compound; symmetry; case; functional; result
tetragonal Pd2AgRbO4; #139; -; DFT (r2SCAN); "theoretical density 6.44 g/cm3; cohesive energy (E_coh) 3.45 eV per atom"
orthorhombic Ni4BaS4; #65; double counting: fixed, kelvin: 600; PBEsol+DMFT at 600 K with a fixed double counting, paramagnetic; "DMFT spectral gap in the paramagnetic state 0.0 eV; mass enhancement m*/m from DFT+DMFT 1.7; γ_DMFT per f.u. 52.5 mJ/(mol K²); largest PM-state long-lived site magnetic moment along one axis calculated with DMFT 0.3 μB; highest DMFT-calculated instantaneous local moment along the quantization axis 1.08 μB"